Simulation summary

| Formula | Symmetry | Case | observed | Theory | Remark | Result |
|---|---|---|---|---|---|---|
| trigonal BaSr₂As₂ | P3̄m1 | - | - | HSE06 hybrid DFT | doubtful: the cell and its end members may not have kept one structure | energy relative to the composition-weighted average of Sr₃As₂ and Ba₃As₂ in their P3̄m1 forms -31.94 meV/atom |
| rhombohedral CdNiC₂O₆ | R3̄ | - | - | PBEsol+SOC | - | computed electronic band gap 1.51 eV |
| tetragonal W₂IrRu | P4/mmm | - | - | r2SCAN meta-GGA | without LO-TO splitting | highest Γ-point phonon frequency 219 cm^-1 |
| tetragonal Zr₂MoAu | P4/mmm | - | - | OFR2 | - | volume per atom 18.8 Å³ per atom |
| tetragonal Pd₃FeAg₂ | P4/mmm | - | - | DFT (PBEsol) | doubtful: it relaxed to a cell whose proportions differ from the given one's by over 8% | bulk elastic modulus 164 GPa |
| Ru2Rh4InGa5 | I4/mmm | - | - | HISS | - | volume per atom 13.7 Å³ per atom |
| tetragonal CsCuI₂ | P4/nmm | - | - | r2SCAN meta-GGA | - | electron effective mass m* 0.43 m_0 |
| Mg2Zn2STe3 | Pmm2 | +3% uniaxial strain along [100] | - | PET-MAD-S 1.6 (machine-learned potential) | - | volume per atom 28.6 Å³ per atom |
| CdSiF6 | R-3 | - | - | HSE06+BSE | - | binding energy of the lowest zero-momentum exciton 1.644 eV; lowest dipole-allowed exciton energy 6.352 eV; index of refraction at 589 nm (excitons included) 1.467 |
| hexagonal PdAg | P6̄m2 | - | - | revTPSS | - | ρλ perpendicular to the c-axis 7.676 10⁻¹⁶ Ω m²; ρ0λ along c 12.99 10⁻¹⁶ Ω m² |
| orthorhombic GeSe | Pnma | cell parameters taken from SnSe | unstrained GeSe (orthorhombic): band gap = 1.2 eV (approximate value) | DD-r2SCANH | - | computed electronic band gap 1.74 eV |
| monoclinic ZrTiTa₄Mo₆ | C2/m | - | - | r2SCAN meta-GGA | - | lowest optical-branch frequency at the BZ center (negative for an imaginary mode) 105.6 cm^-1 |
| orthorhombic Al₄GeSiO₁₀ | Amm2 | - | - | DFT (PBEsol) | - | lowest optical-branch frequency at the BZ center (negative for an imaginary mode) 162.4 cm^-1; direction-averaged optical dielectric constant 3.287; static refractive index n(0) averaged over directions 1.813 |
| rhombohedral ScInS₂ | R3̄m | - | - | TM | - | electron effective mass m* 0.81 m_0 |
| orthorhombic Rb₃KCu₄O₄ | Imm2 | - | - | MACE-MPA-0 (machine-learned potential) | - | bulk elastic modulus 27 GPa |
| tetragonal Ru₂IrSi₃ | P4/mmm | - | - | MS2 | doubtful: it includes the strain energy of another functional's geometry | enthalpy of formation -0.45 eV atom⁻¹ |
| monoclinic InGa₂S₂Se | Cm | - | - | r2SCAN+D3(BJ) | - | enthalpy of formation -0.70 eV atom⁻¹ |
| rhombohedral ordered In₀.₅Ga₀.₅N | R3̄m | -0.8% (101̄0) biaxial strain | - | DFT (PBEsol) | - | strain-induced change in total energy 1.737 meV/atom; average of the two in-plane principal stresses (tension taken as positive) -2.823 GPa |
| orthorhombic HfTiN | Cmmm | - | - | PBEsol+DMFT | - | largest paramagnetic-state d-shell local moment at long times 0.084 μB; largest instantaneous d-shell magnetic moment 1.538 μB; mass enhancement factor 1.101 |
| Hg3ZnSeTe3 | Pmm2 | +2.4% biaxial strain in the (001) plane | - | DFT (PBEsol) | - | lowest optical-branch frequency at the BZ center (negative for an imaginary mode) 21.86 cm^-1 |
| Ca2PdNiZn | Imm2 | - | - | vdW-DF3-opt1 | - | D(E) averaged from about 0.2 eV below to about 0.2 eV above EF 0.460 states/eV per atom |
| tetragonal LiSr₂NSe | P4/mmm | - | - | PET-OMAD-S (machine-learned potential) | - | GH 45.27 GPa; aggregate Young's modulus Y (VRH) 107.2 GPa; C11 134.3 GPa; C12 27.26 GPa; C13 5.59 GPa; C33 163.7 GPa |
| rhombohedral AcRhH₆ | R3̄m | - | - | HSE06 hybrid DFT | - | enthalpy of formation -0.61 eV atom⁻¹ |
| cubic perovskite SrFeO3 | Pm-3m | - | - | SOGGA | - | volume per atom 10.9 Å³ per atom |